| Formula | Symmetry | Method | Result |
|---|---|---|---|
| MgSnZn2O4 | P2/m | PBEsol+D3(BJ) | calculated band-gap energy 0.33 eV |
| BaBF5 | Pmn21 | hybrid DFT (HSE06) | calculated smallest direct gap 10.08 eV; median optical transition energy 19.16 eV |